clean Co(0001) surface, surface Co atom (bonded to 9 Co, and to C of the adsorbate; level with the adsorbate-free surface's top heavy atom; one of 5 alike) beside reacted Pt(MeCp)Me3 (split into C7H10Pt (on Co) and 2 × CH3 (on Co)), coverage 1.19 × 10¹⁴ cm⁻²
functional: PBEsol ΔSCF on r2SCAN+rVV10 geometries
remark: its lab check passed, but had no case like this; its calibration, in a metal, may not carry over; other products may be lower; about the mean of a spin-split line
cobalt 2p3/2 electron binding energy below the Fermi level after calibration against a single experimental peak: 778.22 eV

bare CoSi2(111), ending in a Si-Co-Si trilayer, surface Co atom (bonded to 6 Si, and to C of the adsorbate; 0.1 Å below the adsorbate-free surface's top heavy atom) beside intact adsorbed CoCp(CO)2, coverage 0.91 per nm²
functional: PBEsol ΔSCF on r2SCAN+rVV10 geometries
remark: its lab check passed, but had no case like this; partly dissociated, with a bond stretched by over 18%; its calibration, in a metal, may not carry over
cobalt 2p3/2 electron binding energy below the Fermi level after calibration against a single experimental peak: 778.88 eV